DFT results

| Formula | Case | Functional | Remark | Result |
|---|---|---|---|---|
| CH3CHCH2 on Si-terminated tetragonal WSi2(112) | - | detailed balance with unit sticking on optB88-vdW//rev-vdW-DF2 | the same calculation in rev-vdW-DF2 missed its lab check on binding energies | log10 k_des(200 °C) in s⁻¹ 4.5; log10 k_des(300 °C) in s⁻¹ 6.8; log10 k_des(400 °C) in s⁻¹ 8.4 |
| non-polar orthorhombic HfO2 (space group Pbcn) doped with 37.5 cat.% Sn | fully relaxed, single Hf20Sn12O64 SQS | LDA | not checked against measurements | computed band gap (counting any defect levels) 3.3 eV |